According to PBEsol, O randomly substituted for N in hexagonal tantalum(III) nitride (P-6m2, #187) (2.9 defects per 100 lattice sites, i.e. 6% of the N sublattice) has a minimum interatomic distance r_min for O-O pairs of 4.10 Å, a d_min(O–N) of 2.87 Å, a d_min(O–Ta) of 2.22 Å, a minimum interatomic distance r_min for N-N pairs of 2.87 Å, a d_min(N–Ta) of 2.19 Å and a minimum interatomic distance r_min for Ta-Ta pairs of 2.85 Å.
At the PBEsol level, randomly located oxygen interstitial defects (O_i) in cubic molybdenum (Im-3m, #229) (defect-to-lattice-site ratio 6.0:100) (remark: not fully relaxed) shows a minimum interatomic distance r_min for O-O pairs of 2.33 Å, a d_min(O–Mo) of 1.94 Å and a minimum interatomic distance r_min for Mo-Mo pairs of 2.36 Å.
At the PBEsol level, randomly located oxygen interstitial defects (O_i) in cubic cobalt disilicide (Fm-3m, #225) (defect-to-lattice-site ratio 5.8:100) (remark: not fully relaxed) shows a minimum interatomic distance r_min for O-O pairs of 2.53 Å, a d_min(O–Co) of 1.80 Å, a d_min(O–Si) of 1.66 Å, a minimum interatomic distance r_min for Co-Co pairs of 3.51 Å, a d_min(Co–Si) of 2.13 Å and a minimum interatomic distance r_min for Si-Si pairs of 2.33 Å.